gas-phase silylation reaction TaI$_{5}$ + SiHCl$_{3}$ → Ta(SiCl$_{3}$)I$_{4}$ + HI / PW6B95-D3(BJ)//ωB97X-D3(BJ) (remark: not checked against measurements; an atom bridges the metal and another atom in the product) / reaction enthalpy at 298 K 91.2 kJ/mol
phosphorus grain-boundary diffusion along the CSL Σ5 (210)[001] symmetric tilt boundary in face-centred cubic rhodium / RPBE (remark: the same calculation in r2SCAN missed its lab check) / migration barrier of the pair of substitutional P and a vacancy on Rh sites (along [001]) 0.94 eV / migration barrier of the pair of substitutional P and a vacancy on Rh sites (along [1-20]) 1.35 eV / migration barrier of the P interstitial or interstitialcy (along [001]) 1.29 eV / migration barrier of the P interstitial or interstitialcy (along [1-20]) 1.55 eV
P21/c monoclinic phase of HfO$_{2}$ with Mg dopants on 3.12% of cation sites and Nb co-dopants on 6.25%, zero pressure, one Hf$_{29}$Nb$_{2}$MgO$_{64}$ SQS / DFT (LDA) (remark: not checked against measurements) / shortest edge of the pseudocubic cell 5.035 Å / middle edge of the pseudocubic cell 5.130 Å / longest edge of the pseudocubic cell 5.206 Å
bare hexagonal La2O3(0001), etch step CH3F(g) → CH3 (on 1 O) + F (on 3 La), with the surface's La-O formed (CH3F breaking its C-F bond), 1.20 nm² cell / transition-state theory on RPBE//r2SCAN+rVV10 (remark: not checked against measurements) / log10 of the rate of crossing the barrier in s⁻¹ (from the gas at 1 Torr, per free site, 25 °C) -33.3 / log10 of the rate of crossing the barrier in s⁻¹ (from the gas at 1 Torr, per free site, 250 °C) -18.0 / log10 of the rate of crossing the barrier in s⁻¹ (from the gas at 1 Torr, per free site, 600 °C) -9.6